Computed values

Within DFT (PBEsol), Mg₄CuGa (space group I422, No. 97) ((100) biaxial strain, ε = +3%) is found to have a cell volume per atom of 19.1 Å³ per atom.
Nb3WO6 (space group R3) was studied in MGGAC, where its density of electronic states g(E) within roughly 0.4 eV on either side of the Fermi level equals 0.617 states/eV per atom.